Computed values

When Cs4CoFe3O8 (space group P1) is calculated with r2SCAN+U, the max. atomic moment is 3.67 μB, the μ_0M_s is 0.04 T and the magnetic energy difference ΔE = E_other − EFM (lowest-energy other order) is -350 meV per magnetic atom.